DFT results

Calculations on dissociation of adsorbed AlH(CH3)Cl into AlH(CH3)* and Cl* on Al-terminated NiAl(100) with rev-vdW-DF2 yield an aluminum-chlorine distance in the activated complex (bond being broken) of 3.20 angstrom, a magnitude of the imaginary vibrational wavenumber at the saddle point, slab kept rigid of 93 cm^-1, a q_Bader(ads) at the TS of -1.42 e and a zero-point energy correction to the forward activation energy of -0.02 eV. Calculations on AlCl3* → AlCl2* + Cl* over Al-terminated RuAl(100) in the presence of 1.9 PF3 per nm² (lateral cell area: 1.07 nm²) with rev-vdW-DF2 yield an aluminum-chlorine distance in the activated complex (bond being broken) of 3.25 angstrom, a magnitude of the imaginary vibrational wavenumber at the saddle point, slab kept rigid of 58 cm^-1, a q_Bader(ads) at the TS of -0.46 e and a zero-point energy correction to the forward activation energy of -0.01 eV. Calculations on the reaction Al(CH3)2Cl* → Al(CH3)2* + Cl* on Al-terminated γ-TiAl(110) precovered with 7.3 Br per nm² (lateral cell area: 1.37 nm²) with rev-vdW-DF2 (remark: the layer has a lower arrangement that the search missed; the surface itself rearranges; may include a further rebuilding of the surface) yield an aluminum-chlorine distance in the activated complex (bond being broken) of 3.00 angstrom, a magnitude of the imaginary vibrational wavenumber at the saddle point, slab kept rigid of 48 cm^-1, a q_Bader(ads) at the TS of -0.01 e and a zero-point energy correction to the forward activation energy of 0.00 eV. Calculations on the dissociation of adsorbed AlCl into adsorbed Al and Cl on Rh(100) with rev-vdW-DF2 yield an aluminum-chlorine distance in the activated complex (bond being broken) of 2.67 angstrom, a magnitude of the imaginary vibrational wavenumber at the saddle point, slab kept rigid of 120 cm^-1, a q_Bader(ads) at the TS of 0.92 e and a zero-point energy correction to the forward activation energy of -0.01 eV.